InAlO<sub>3</sub> (R3m), uniaxially strained by +1% along [11-20] by HSE -> calculated minimum direct band gap 4.122 eV
Rb2SrMgBi2 (P-4m2), on the lattice of Cs2SrMgBi2 by PBE0 -> calculated minimum direct band gap 1.434 eV
In<sub>3</sub>Al<sub>2</sub>AsSb<sub>4</sub> (R3m) by HSE -> calculated minimum direct band gap 0.308 eV
K<sub>4</sub>Na<sub>2</sub>PAs (P-6m2) by r2SCANh -> calculated minimum direct band gap 1.104 eV